Simulation summary

intermetallic ThCu2Al5 (Immm, no. 71) / DFT (r2SCAN) / magnetic moment: 0.00 μ_B/atom
La3GaO6 (lanthanum gallium oxide) (Cmc21, no. 36), (110) surface plane / the study of adsorption in HSE06+D4 (starting from r2SCAN's structures) / ΔE_ads of F (HSE06-D4): 0.551 eV
AgMoO6P (P21/c, no. 14), point defect Sb_Mo / the study of a defect (r2SCAN, against HSE06's band edges) / ΔH_f of the defect at E_F = E_VBM + E_g/2 in its most favorable growth limit: 1.75 eV
intermetallic Ba2AgZn3(101) surface (Cm, no. 8) / DFT (r2SCAN) / surface formation energy: 0.37 J/m²